Calculated properties

Task: estimate the rVV10 result for CCl3F3Si in C2/m, #12 (at 1 GPa).
Answer: mean electron effective mass 1.90 electron masses

Task: estimate the HSE06 result for TaTlO4 in P2/c, #13.
Answer: mean electron effective mass 0.68 electron masses

Task: estimate the SG4 result for tin dioxide in P21/c, #14.
Answer: mean electron effective mass 0.21 electron masses
When SnO2 (P42/mnm) is measured, the electron mass is 0.3 m_e (density-of-states).

Task: estimate the GLLB-SC result for carbon diselenide in P42/mnm, #136.
Answer: mean electron effective mass 1.40 electron masses

Task: estimate the TASK result for strontium lanthanum aluminate in I4mm, #107.
Answer: mean electron effective mass 0.74 electron masses

Task: estimate the MGGAC result for ordered In0.5Al0.5P0.5As0.5 in P3m1, #156 (+3% uniaxial strain along [1-100]).
Answer: mean electron effective mass 0.37 electron masses

Q: What does LDA (VWN) give for GaAlPAs in P3m1 (+1.5% biaxial strain in the (0001) plane)?
A: The mean electron effective mass is 0.08 electron masses.

Q: What does vdW-DF2 give for Zr3PtS8 in P-3m1?
A: The mean electron effective mass is 0.77 electron masses.